Formula, Symmetry, Case, Method, Hole effective mass (harmonic mean over directions) [m_0]
B2NP, "P-6m2, no. 187", at 6 GPa, r2SCAN+rVV10, 0.104